Computed values

With LAK on r2SCAN geometries, we obtain for an In atom (neighbours O at 2.04, 2.05, 2.12, 2.22 and 2.30 Å; nearest metal Ga at 2.89 Å; 3.99 Å from the defect) at an O vacancy holding one H (charge 0; as H on metal; the missing O was bonded to 2 In and 1 Ga; nearest metals Ga at 1.8 Å, In at 2.0 Å, In at 3.0 Å, Zn at 3.1 Å and In at 3.8 Å) in low-density non-crystalline InGaZnO₄ (mass density 4.75 g/cm³) (remark: not checked against measurements; a learned potential made the glass; the isotropic part lacks core polarization; this form is never the stable one in HSE06) an isotropic ¹¹⁵In HFCC of -30.2 MHz, a smallest-magnitude principal value of the ¹¹⁵In hyperfine tensor of -28.3 MHz, a ¹¹⁵In hyperfine interaction along the principal axis of second-strongest coupling of -30.4 MHz and a ¹¹⁵In A-tensor principal value (largest by absolute value) of -31.8 MHz.